Task: estimate the r2SCAN+rVV10//rev-vdW-DF2 result for Al(N(CH3)3) adsorbed on Pt(111) (remark: the same calculation in rev-vdW-DF2 missed its lab check).
Answer: reaction energy to form it from solid aluminum and gaseous CH4, NH3 and H2 -1.05 eV

Task: estimate the r2SCAN+rVV10 with HSE06 band edges + a hydrogenic model with r2SCAN's band mass result for F_S in CdI2-type hafnium disulphide (in the growth that favours it most, with chemical potentials relative to the elements of -4.73 eV for F and -1.85 eV for S) (remark: not checked against measurements).
Answer: formation energy at the VBM for charge state 0 1.21 eV

Task: estimate the r2SCAN + one-dimensional multiphonon theory with HSE06 coupling result for Bi on Ge's site next to a vacancy of Ge in diamond-cubic Ge (Fd-3m) (net spin 1 μB at charge -2 and 0 μB at charge -3) (remark: depends on the cell's size; one charge would lose its carrier to a band; other routes probably dominate; such values missed their lab check badly, and real capture can be far faster).
Answer: direct MPE electron capture cross section at 300 K (initial charge -2) 3.6e-19 cm²

Task: estimate the DD-PBE0 on r2SCAN geometries result for an interstitial Al atom in a-SiOₓ (x = 1.5) (charge 0, mean over cells' lowest sites) (remark: not checked against measurements; the glass is a bond-switching model).
Answer: solution energy relative to a free Al atom -1.87 eV

Q: What does DFT (PBEsol) give for In-doped wurtzite Ga0.75Sc0.25N with In on 16.7% of cation sites (stress-free, one quasi-random Ga28Sc12In8N48 cell) (remark: not checked against measurements)?
A: The ε⊥^S (static, E ⊥ c) is 11.38 and the ε∥(0) for E ∥ c at fixed strain is 13.53.

Q: What does DFT (r2SCAN) give for a Ga atom (bonded to 4 O; 3.60 Å from the defect) at an O vacancy holding two H (charge 0; as two H on metals; the missing O was bonded to 4 Ga; nearest metals Ga at 1.6 Å, Ga at 2.1 Å, Ga at 2.3 Å, Ga at 2.3 Å and Ga at 3.2 Å) in a-In-Ga-O (cation ratio In:Ga = 1:2) (remark: such values missed their lab check; a learned potential made the glass)?
A: The nuclear quadrupole coupling constant C_Q of ⁷¹Ga is 15.9 MHz and the quadrupolar asymmetry is 0.83.

Q: What does transition-state theory on r2SCAN+rVV10 give for AsH3 adsorbed on methylated amorphous SiO2 (a model of SiOCH), with 2.8 Si-CH3 and 1.4 OH per nm² (1.45 nm² cell, gas at 10 Pa) (remark: not checked against measurements; one patch of a glass that a learned potential made; the slab may have a lower form)?
A: The common logarithm of the fraction of sites occupied by the intact molecule at equilibrium at 250 °C, disregarding reactions is -7.5.

Task: estimate the DFT (r2SCAN) result for an O atom (bonded to 3 In and 1 Ga; 2.88 Å from the defect) at interstitial H (charge -1; as a hydroxyl; nearest metals Ga at 2.5 Å, In at 2.6 Å, In at 2.9 Å, Ga at 2.9 Å and In at 3.0 Å) in InGaZnO4 (amorphous, low density, 5.24 g/cm³) (remark: such values missed their lab check; a learned potential made the glass; metals trap two of the electrons, and in HSE06 such forms are almost never as stable as charge +1; includes a lasting rearrangement of the glass; the sign means little, as η is near 1).
Answer: ¹⁷O NMR quadrupolar coupling parameter C_Q -2.28 MHz and quadrupolar asymmetry 0.95

Task: estimate the PBE0-D3(BJ)//ωB97X-D3(BJ) result for N atom elimination from CF3CN upon gas-phase electron capture to leave the CF3C⁻ anion (parent molecule: trifluoroacetonitrile) (remark: not checked against measurements).
Answer: 0 K thermochemical limit for the reaction 6.57 eV

Task: estimate the PBE0-D3(BJ) result for gaseous Ga(acac)3 (acac: acetylacetonato).
Answer: dipole moment μ 0.14 D, ε_HOMO -6.49 eV, calculated energy difference between the LUMO and the HOMO 5.33 eV, zero-point vibrational energy (ZPVE) 891.7 kJ/mol, S° at T = 298 K 712 J/(mol K) and harmonic vibrational frequency of the most intense IR band 1657 cm⁻¹

Q: What does DD-RSH-CAM give for Re_Sc in ScAl7N8 (Cm) (an ordered alloy) (remark: a charge may not be stable)?
A: The minimum stable charge state is -2 e.

Task: estimate the B3LYP-D4/C-PCM with no outer waters result for Cr(C2H3O2)(H2O)5²⁺ (aq) (octahedral, quartet, ligand bound by 1 carboxyl O; ligand, in any protonation state: acetate).
Answer: highest harmonic frequency 3795 cm⁻¹